DFT results

- Si dangling-bond defect of the Si_2O≡Si type near the interface of HfSiO₄ on Si(001), 0.7 Å into the Si from interface 1, the upper (001) face of Si against HfSiO4, total charge 0, reaction: Si-H + HCl → Si-Cl + H2: HISS (remark: one path at one site in one model; not checked against measurements) ΔEIS relative to a lone neutral passivated DB and HCl gas 1.17 eV, transition state (TS) energy with the non-interacting neutral passivated defect and HCl gas molecule as the reference 2.00 eV, energy of the separated products relative to the separated reactants -0.35 eV